With DFT (PBEsol), we obtain for AgLi3Sr3BaAs4 [Cm] an average nearest-neighbor distance around Ba (CN = 12) of 3.377 Å and an average nearest-neighbor distance around Sr (CN = 12) of 3.295 Å.